Calculated properties

## monoclinic RbTl2NpCl8 in P2/m
r2SCAN+rVV10 results
total magnetic moment per atom: 0.17 μB/atom

## orthorhombic Ti2VSn in Ama2
DFT (r2SCAN) results
total magnetic moment per atom: 0.00 μB/atom

## rhombohedral Rb2U3PuO12 in R-3m
r2SCAN+U results
total magnetic moment per atom: 0.22 μB/atom

## tetragonal Ba4ZnN in I41/a
DFT (r2SCAN) results
total magnetic moment per atom: 0.17 μB/atom

## Ni5FeO4(BO3)2 in Pmc21
r2SCAN+U results
total magnetic moment per atom: 0.00 μB/atom

## Pu2PCl2 in R-3m
r2SCAN+rVV10 results
total magnetic moment per atom: 0.00 μB/atom

## orthorhombic MnRhPt14 in Amm2
DFT (r2SCAN) results
total magnetic moment per atom: 0.00 μB/atom

## rhombohedral K2YNb6Cl18 in R-3
DFT (r2SCAN) results
total magnetic moment per atom: 0.04 μB/atom

## triclinic C10H8AgCuN5O8 in P-1
r2SCAN+rVV10 results
total magnetic moment per atom: 0.03 μB/atom

## monoclinic Yb2P2O7 in C2/m
DFT (r2SCAN) results
total magnetic moment per atom: 0.00 μB/atom

## trigonal PuFeZn2H8 in P-3m1
DFT (r2SCAN) results
total magnetic moment per atom: 0.50 μB/atom

## orthorhombic MnCo4Al3 in Pmmm
DFT (r2SCAN) results
total magnetic moment per atom: 0.58 μB/atom

## trigonal Ti3SBr6Cl in P3m1
r2SCAN+U+rVV10 results
total magnetic moment per atom: 0.00 μB/atom

## rhombohedral TlCrS2 in R3m
DFT (r2SCAN) results
total magnetic moment per atom: 0.75 μB/atom
measured: TlCrS2 (phase not stated): saturation moment per atom = 0.497 μB (powder, 3 K)

## tetragonal CsAcW2O7 in P4/mmm
r2SCAN+U results
total magnetic moment per atom: 0.00 μB/atom

## cubic NiAlCr4S8 in F-43m
DFT (r2SCAN) results
total magnetic moment per atom: 0.00 μB/atom

## rhombohedral La7BBr12 in R-3
r2SCAN+rVV10 results
total magnetic moment per atom: 0.00 μB/atom

## monoclinic Fr4Pa3Si4O17 in C2/m
DFT (r2SCAN) results
total magnetic moment per atom: 0.04 μB/atom

## tetragonal Ag2HgF8 in P4/mcc
DFT (r2SCAN) results
total magnetic moment per atom: 0.00 μB/atom

## tetragonal AgOsCl6 in P42/m
DFT (r2SCAN) results
total magnetic moment per atom: 0.00 μB/atom

## triclinic Na2GaTiCl6 in P1
r2SCAN+U+rVV10 results
total magnetic moment per atom: 0.10 μB/atom

## orthorhombic BaSrCa in Fmm2
DFT (r2SCAN) results
total magnetic moment per atom: 0.00 μB/atom

## CrRhTe4 in P2/m
r2SCAN+rVV10 results
total magnetic moment per atom: 0.00 μB/atom

## rhombohedral V3MnRu4 in R-3m
DFT (r2SCAN) results
total magnetic moment per atom: 0.00 μB/atom